DFT results

With PBEsol on rescaled r2SCAN geometries, we obtain for an isolated 0.23 nm thick (110) slab of MoSi₂ (No. 139) (1 atom thick, at 300 K, current in the [1-10] direction) (remark: not checked against measurements) a Sharvin conductance per unit width of 5.29 G₀/nm, a ballistic conductance per unit area of 1.82 ×10¹⁵ S/m², a ballistic G/A as a fraction of the bulk value of 14.9, a bulk-normalized conductivity (CRTA, same τ as bulk) of 21.8 and a G↑/(G↑ + G↓) in the ballistic limit (↑ = majority spin) of 43 %.

With PBEsol + non-self-consistent spin-orbit coupling on rescaled r2SCAN geometries, we obtain for an isolated 1.17 nm thick (001) slab of Si₂W (No. 139) (9 atomic layers thick, terminated on each side by Si 1.29 Å above the next W plane before relaxation, current in the [010] direction at 300 K) (remark: not checked against measurements) a ballistic Landauer conductance per unit width at μ − E_F = -0.2 eV of 6.79 G₀/nm, a ballistic Landauer conductance per unit width at μ − E_F = -0.1 eV of 5.31 G₀/nm, a ballistic Landauer conductance per unit width at μ − E_F = +0.1 eV of 7.52 G₀/nm and a ballistic Landauer conductance per unit width at μ − E_F = +0.2 eV of 7.47 G₀/nm.

Calculations on an isolated 0.65 nm thick (0001) slab of Os (No. 194) (3 ML, T = 300 K, I ∥ [11-20]) with PBEsol on rescaled r2SCAN geometries (remark: not checked against measurements) yield a Sharvin conductance per unit width of 12.5 G₀/nm, a ballistic conductance per unit area of 1.50 ×10¹⁵ S/m², a ballistic G/A as a fraction of the bulk value of 1.26 and a bulk-normalized conductivity (CRTA, same τ as bulk) of 1.09.

Calculations on an isolated 1.13 nm thick (111) slab of Pt (No. 225) (5 ML, T = 300 K, I ∥ [10-1]) with RPBE on rescaled PBEsol geometries (remark: not checked against measurements) yield a Sharvin conductance per unit width of 27.5 G₀/nm, a ballistic conductance per unit area of 1.85 ×10¹⁵ S/m², a ballistic G/A as a fraction of the bulk value of 0.920 and a bulk-normalized conductivity (CRTA, same τ as bulk) of 0.690.

With r2SCAN, we obtain for a free-standing 0.99 nm thick (110) film of CuAl2 (I4/mcm) (9 atomic layers, both faces Al-terminated and cut 1.35 Å above the next Al layer, 300 K, current along [1-1-1]) (remark: not checked against measurements) a ballistic Landauer conductance per unit width at μ − E_F = -0.2 eV of 12.5 G₀/nm, a ballistic Landauer conductance per unit width at μ − E_F = -0.1 eV of 11.7 G₀/nm, a ballistic Landauer conductance per unit width at μ − E_F = +0.1 eV of 12.3 G₀/nm and a ballistic Landauer conductance per unit width at μ − E_F = +0.2 eV of 11.1 G₀/nm.

Calculations on an isolated 0.85 nm thick (001) slab of Si₂Ti (No. 70) (a < b < c, 4 atomic layers thick, T = 300 K, transport along [100]) with PBEsol on rescaled r2SCAN geometries (remark: not checked against measurements) yield a ballistic Landauer conductance per unit width at μ − E_F = -0.2 eV of 5.81 G₀/nm, a ballistic Landauer conductance per unit width at μ − E_F = -0.1 eV of 6.13 G₀/nm, a ballistic Landauer conductance per unit width at μ − E_F = +0.1 eV of 8.59 G₀/nm and a ballistic Landauer conductance per unit width at μ − E_F = +0.2 eV of 9.09 G₀/nm.

With PBEsol + non-self-consistent spin-orbit coupling on rescaled r2SCAN geometries, we obtain for an isolated 0.42 nm thick (101) slab of IrSi (No. 62) (6 atomic layers thick, terminated on each side by Ir 0.21 Å above the next Si plane before relaxation, current in the [10-1] direction at 300 K) (remark: not checked against measurements; partly reconstructed from the ideal cut) a Sharvin conductance per unit width of 1.97 G₀/nm, a ballistic conductance per unit area of 0.369 ×10¹⁵ S/m², a ballistic G/A as a fraction of the bulk value of 1.41 and a bulk-normalized conductivity (CRTA, same τ as bulk) of 1.66.

Calculations on a free-standing 1 nm thick (110) film of CoAl (Pm-3m) (5 atomic layers, 300 K, current along [1-10]) with PBEsol (remark: not checked against measurements) yield a ballistic Landauer conductance per unit width at μ − E_F = -0.2 eV of 8.03 G₀/nm, a ballistic Landauer conductance per unit width at μ − E_F = -0.1 eV of 7.78 G₀/nm, a ballistic Landauer conductance per unit width at μ − E_F = +0.1 eV of 5.81 G₀/nm and a ballistic Landauer conductance per unit width at μ − E_F = +0.2 eV of 7.65 G₀/nm.